At the r2SCAN molecular dynamics level, the recoil ejection of Cl from the surface of rearranged form of bare β-Ga2O3(010), then modified (O replaced by 2 Cl: 0.7 per nm²) (kick along the outward normal to the Cl atom, which has 2 Cl-Ga bonds to the surface and is outermost, 1.37 nm² cell at 0 K) (remark: not checked against measurements; from the kinematics of one elastic head-on hit from behind, so not a sputtering threshold) shows a minimum He ion energy to give the threshold recoil of 15.6 eV, a minimum Ne ion energy to give the threshold recoil of 6.17 eV, a minimum Ar ion energy to give the threshold recoil of 5.72 eV, a minimum Kr ion energy to give the threshold recoil of 6.83 eV, a minimum Xe ion energy to give the threshold recoil of 8.52 eV and a minimum electron energy to give the threshold recoil of 85.1 keV. According to r2SCAN molecular dynamics, the recoil ejection of S from the surface of surface obtained by adding 7.6 S atoms per nm² to bare Mo(100) (primary knock-on atom S in the topmost position, 5 S–Mo bonds to the slab, directed along the normal toward vacuum, 0.79 nm² cell, 0 K) (remark: this method missed its lab check on differences between elements' cohesive energies; from the kinematics of one elastic head-on hit from behind, so not a sputtering threshold) has a minimum He ion energy to give the threshold recoil of 14.5 eV, a minimum Ne ion energy to give the threshold recoil of 6.03 eV, a minimum Ar ion energy to give the threshold recoil of 5.78 eV, a minimum Kr ion energy to give the threshold recoil of 7.14 eV, a minimum Xe ion energy to give the threshold recoil of 9.06 eV and a minimum electron energy to give the threshold recoil of 77.6 keV. At the r2SCAN molecular dynamics level, the recoil ejection of Br from the surface of hydroxylated monoclinic HfO2(001), with 7.6 bridging OH per nm², then modified (OH replaced by Br: 3.8 per nm²) (Br atom 0.87 Å below the topmost atom, with 2 Br-Hf bonds to the surface, recoil along the outward surface normal, 1.06 nm² cell, 0 K) (remark: not checked against measurements; the fragment may still share charge with the slab where its flight was stopped; from the kinematics of one elastic head-on hit from behind, so not a sputtering threshold) shows a minimum He ion energy to give the threshold recoil of 33.8 eV, a minimum Ne ion energy to give the threshold recoil of 9.53 eV, a minimum Ar ion energy to give the threshold recoil of 6.91 eV, a minimum Kr ion energy to give the threshold recoil of 6.14 eV, a minimum Xe ion energy to give the threshold recoil of 6.52 eV and a minimum electron energy to give the threshold recoil of 189 keV.